| Compound | Symmetry | Method | avg. distance from V to its 10 NNs [Å] |
|---|---|---|---|
| V3MoGe8 | Immm | DFT (r2SCAN) | 2.681 |